When a cubic Pt(100)/orthorhombic MgTe₂O₅(110) junction is calculated with r2SCAN+rVV10, the shortest distance across is 2.08 Å and the interface dipole is -0.02 eV. When a tetragonal Hf₂Si(211)/hexagonal MoTe₂(0001) junction is calculated with r2SCAN+rVV10, the shortest distance across is 2.62 Å and the interface dipole is -0.12 eV. We ran r2SCAN+rVV10 on I41/amd Sn(100) on R-3 CaPdF6(01-12) and found that its shortest distance across is 1.98 Å and its interface dipole is -2.97 eV. When a rhombohedral Sb(0001)/cubic GaP(110) junction is calculated with r2SCAN+rVV10, the shortest distance across is 2.85 Å and the interface dipole is -0.35 eV. We ran r2SCAN+rVV10 on I4/mmm MoSi2(001) on Ibam Ba2ZnBi2(010) and found that its shortest distance across is 2.84 Å and its interface dipole is 1.88 eV. We ran r2SCAN+rVV10 on Fm-3m AcH2(111) on Cmc21 K2S3(110) and found that its shortest distance across is 2.80 Å and its interface dipole is -0.26 eV. We ran r2SCAN+rVV10 on Pm-3m YPt3(110) on Pca21 HfO2(110) and found that its shortest distance across is 2.04 Å and its interface dipole is 0.81 eV. We ran r2SCAN+rVV10 on a cubic Nb₃Sn(111)/orthorhombic Ag₃PS₄(010) junction and found that its shortest distance across is 2.39 Å and its interface dipole is -1.29 eV. When a cubic ScAl₃(111)/orthorhombic GeSe(100) junction is calculated with r2SCAN+rVV10, the shortest distance across is 2.58 Å and the interface dipole is 0.13 eV. When a tetragonal Fe₂B(001)/rhombohedral BaSiF₆(101̄0) junction is calculated with r2SCAN+rVV10, the shortest distance across is 1.60 Å and the interface dipole is 1.29 eV. When P-3m1 Sb2Te(0001) on P63/mmc CuAlO2(10-10) is calculated with r2SCAN+rVV10, the shortest distance across is 2.66 Å and the interface dipole is 0.02 eV. We ran r2SCAN+rVV10 on a cubic ThN(111)/cubic PbSe(100) junction and found that its shortest distance across is 2.86 Å and its interface dipole is -0.62 eV. We ran r2SCAN+rVV10 on Pm-3m RuAl(100) on F-43m InSb(100) and found that its shortest distance across is 2.54 Å and its interface dipole is 0.51 eV. We ran r2SCAN+rVV10 on a cubic TiW(100) [bcc (100)]/tetragonal PbTiO₃(100) junction and found that its shortest distance across is 2.00 Å and its interface dipole is 0.30 eV. We ran r2SCAN+rVV10 on a cubic Si(111)/orthorhombic Pb₃O₄(110) junction and found that its shortest distance across is 1.60 Å. We ran r2SCAN+rVV10 on a hexagonal MoC(101̄1)/orthorhombic CuSbS₂(001) junction and found that its shortest distance across is 1.98 Å and its interface dipole is -1.09 eV. When a cubic Rh(111)/tetragonal ZrO₂(101) junction is calculated with r2SCAN+rVV10, the shortest distance across is 2.06 Å and the interface dipole is 0.27 eV. We ran r2SCAN+rVV10 on Fm-3m GeTe(100) on Fd-3m ZnGa2O4(100) and found that its shortest distance across is 1.90 Å and its interface dipole is -0.70 eV. We ran r2SCAN+rVV10 on a monoclinic CuAl(001)/orthorhombic Sb₂Se₃(100) junction and found that its shortest distance across is 2.38 Å and its interface dipole is -0.08 eV. We ran r2SCAN+rVV10 on a cubic GdSb(100)/trigonal ZrS₂(0001) junction and found that its shortest distance across is 2.91 Å and its interface dipole is -1.29 eV. We ran r2SCAN+rVV10 on a cubic ScAl₃(111)/rhombohedral MgAl₂Se₄(0001) junction and found that its shortest distance across is 3.36 Å and its interface dipole is 0.40 eV. We ran r2SCAN+rVV10 on P63/mmc Dy(10-10) on F-43m GaAs(100) and found that its shortest distance across is 2.78 Å. We ran r2SCAN+rVV10 on an orthorhombic ZrSi₂(001)/hexagonal CdS(101̄0) junction and found that its shortest distance across is 2.41 Å and its interface dipole is -0.42 eV. We ran r2SCAN+rVV10 on a rhombohedral Pt₂Te₃(0001)/rhombohedral CaSnF₆(011̄2) junction and found that its shortest distance across is 2.88 Å and its interface dipole is 0.55 eV.